DFT results

Formula; System; Method; Remark; Result
H-covered Si(100)-(2×1) at 1 ML (one H per dimer atom); "reaction Si-H* + Ru(EtCp)(dmpd) → Si-Ru(EtCp)* + Hdmpd (ligand exchange on a hydrogen-ended surface; dmpd = 2,4-dimethylpentadienyl), slab model with a 1.18 nm² lateral cell"; RPBE//r2SCAN+rVV10; not checked against measurements; "surface reaction barrier from the adsorbed reactant, E_act 1.52 eV; TS energy vs. separated reactants 1.88 eV; ΔE‡_rev (adsorbed products) 0.85 eV; energetic span δE, max(E_j − E_i) with state j after state i, desorption included 1.88 eV"
silanol-terminated alpha-cristobalite SiO2 (101) surface, 4.9 OH nm⁻², all single silanols; "etch step (*NH)3SiF + CH3F(g) → (*NH)2SiF2 + *NH(CH3) (CH3F breaking the Si-N back bond; NH in place of three of the site's O neighbours), periodic surface cell, 1.63 nm² in area"; r2SCAN+rVV10; this method missed its lab check on barriers; "forward activation barrier starting from the adsorbed reactant 2.59 eV; E_TS relative to the separated reactants 2.20 eV; E_b,rev 2.82 eV"